DFT results

Formula	Space group	Case	Functional	Remark	Result
CHF3 on fluorinated anatase-phase TiO2(101) with terminal and bridging F densities of 5.2 and 5.2 nm⁻²	-	undissociated, 0.86 molecules/nm²	r2SCAN+rVV10	not checked against measurements	Ead (negative values indicate attraction to the surface) -0.26 eV
gallium arsenide (GaAs)	#216	C substituting for Ga at the Ga core of an intrinsic (vacancy-type) Frank partial, Burgers vector b = 1/3⟨111⟩, dislocation line ∥ ⟨110⟩, stacking fault plane (111), most stable core found, defect spacing along the line 16.0 Å	HSE06 on r2SCAN geometries	not checked against measurements	equilibrium charge state q at the dislocation core for EF = E_VBM + Eg/2 -1 e; most stable charge state in the bulk with the Fermi level at mid-gap 1 e; bulk defect level (+1/0) above Ev 1.20 eV; bulk defect level (0/-1) above Ev 1.21 eV
pristine Co(0001)	-	C atom (in CO; bonded to O, and to Co of the surface; one of 2 alike) of the adsorbed product of the step Co(C5H5)(CO)* → Co(C5H5)* + CO* (earlier: CoCp(CO)2 dissociates at its bond to CO), adsorbate coverage of 1.19 per nm²	r2SCAN ΔSCF on r2SCAN+rVV10 geometries	not checked against measurements; the product may have lower forms	vacuum-referenced C 1s binding-energy shift ΔEb (adsorbate-free work function φ added) from C attached to O and Co in gaseous (η⁵-C₅H₅)Co(CO)₂ -2.05 eV; initial-state part of the C 1s shift (relative to C bonded to O and Co in gaseous CoCp(CO)2, after adding the adsorbate-free surface's work function) 0.74 eV; final-state (screening) part of the C 1s shift (relative to C bonded to O and Co in gaseous CoCp(CO)2, after adding the adsorbate-free surface's work function) -2.79 eV
WC	P-6m2	WC-type structure, under a constant hydrostatic pressure of 4 GPa, in tension along [2-1-10], other stresses relaxed, stress and strain counted from the hydrostatic state	RPBE	not checked against measurements	ideal tensile strength (first maximum of the true stress) 63.6 GPa; engineering strain at the peak of the tensile stress–strain curve 22.5 %
Ge(111) covered by 1 ML F (one per top Ge atom)	-	etch step Cl2(g) → Cl (on its neighbour Ge) + Cl (on the site's own Ge), with the surface's Ge-Ge (the named bond) parted (the first reaction of Cl2 near the Ge-Ge back bond of (*Ge)2GeF2; once the site has reacted with 1 F2), 1.25 nm^2 surface supercell	r2SCAN+rVV10	an adsorbed atom starts beneath the surface	zero-point energy contribution to the activation energy from the adsorbed state -0.01 eV; ZPE correction to ETS (referenced to separated reactants) 0.01 eV; zero-point correction to the adsorption energy before reaction 0.02 eV; ZPE correction to the reaction energy (separated reactants → product) 0.03 eV
bare MgO(100) surface	-	F atom (in C5HF6O2; bonded to C; one of 6 alike) of reacted hexafluoroacetylacetone (enol) (split into C5HF6O2 (on Mg) and H (on O)), adsorbate coverage of 0.71 per nm²	HSE06 ΔSCF on r2SCAN+rVV10 geometries	its lab check passed, but had no case like this; other products may be lower	F 1s binding energy (referenced to the vacuum level of the adsorbate-free surface, calibrated to one measured line) 693.03 eV
a Si vacancy near the interface of SiO2 on 4H-SiC(1-100)	-	1.0 Å into the 4H-SiC from interface 1, at a site bonded to 3 C + 1 O	DFT-r2SCAN	one site in one model; one charge is only metastable; the defect moves or rebonds away from this site; includes a wider rearrangement of the stack; not converged with the cell's size; the same calculation in HSE06 missed its lab check	(+3/+2) charge transition level above the VBM of 4H-SiC -0.27 eV
oxidation of a model Si(100) site by H2SO5 in water (Si-Si bond of SiH2-Si, edge of a Si10 cage with H caps)	-	3 additional explicit water molecules, 1 M preassociated etchant, single-step oxidation	r2SCAN-D4/SMD//B3LYP-D4	this method missed its lab check; the change with temperature is unreliable; another saddle is lower in this method	log10 k (Eyring, per bond, k in s⁻¹, 80 °C, 1 M preassociated etchant) -3.2; log10 k (Eyring, per bond, k in s⁻¹, 130 °C, 1 M preassociated etchant) -2.4